First-principles data

## low-density amorphous SiO2 network, one HCl molecule, site of lowest insertion energy in one supercell, nearest atom of the unperturbed glass 3.28 Å from its center, tightest contact H–O 2.03 Å, thermal motion neglected
r²SCAN+rVV10 results
remark: the glass is a bond-switching model
ω_harm of the guest (highest mode, fixed host): 2790 1/cm
2nd highest guest harmonic frequency in the frozen-host approximation: 390 1/cm
guest harm. vib. freq. (3rd highest, glass fixed): 320 1/cm
harmonic vibrational frequency of the guest's 4th highest mode with the glass atoms frozen: 90 1/cm
harmonic vibrational frequency of the guest's 5th highest mode with the glass atoms frozen: 70 1/cm
harmonic vibrational frequency of the guest's 6th highest mode with the glass atoms frozen: 50 1/cm